Simulation summary

| compound | symmetry | method | refractive index at long wavelengths | electronic permittivity | refractive index at 589 nm | birefringence at long wavelengths | birefringence at 589 nm | Abbe number |
|---|---|---|---|---|---|---|---|---|
| CaMgSnF6 | P312 | r2SCAN shifted to the HSE06 gap | 1.59 | 2.52 | 1.61 | 0.013 | 0.012 | 33 |